First-principles data

| Crystal | Symmetry | Case | Functional | Remark | E_vac − E_VBM [eV] |
|---|---|---|---|---|---|
| SnI2O6F2 | P21 | sheet, 2 layers | TM | doubtful | 7.08 |